| crystal | space group | case | theory | remark | ΔE_f [eV] |
|---|---|---|---|---|---|
| Ti2IrPdSi4 | Pm | neutral v_Ti center (site 2 of 2), pure-element reservoirs, 32-atom supercell | PBEsol | - | 1.46 |
| Li2Ga | Cmcm | neutral v_Li center (14-fold site), supercell size: 36 atoms, chemical potential limit: Ga-rich | r2SCAN | - | 0.25 |
| B6P5As | Cm | neutral As_P center (site 5 of 5), pure-element reservoirs, 36-atom supercell | WC | doubtful: it includes the strain energy of another functional's geometry | 0.92 |
| rock-salt niobium carbide | Fm-3m | neutral N_i center, pure-element reservoirs, 32-atom supercell | PBE | - | 3.64 |
| Sr3P4 | P1 | neutral v_Sr center (site 2 of 2), supercell size: 28 atoms, chemical potential limit: P-rich | LDA | doubtful: it includes the strain energy of another functional's geometry | 2.17 |
| Sn3SiO8 | Cmmm | neutral v_Sn center (site 2 of 2), pure-element reservoirs, 24-atom supercell | MACE-MPA-0 (machine-learned potential) | - | 10.81 |
| Na6TlBi | R-3m | neutral v_Bi center, pure-element reservoirs, 32-atom supercell | PBEsol | - | 1.77 |
| In3Ga2As5 | Cm | neutral v_In center (site 1 of 2), pure-element reservoirs, 30-atom supercell | PBEsol | - | 2.97 |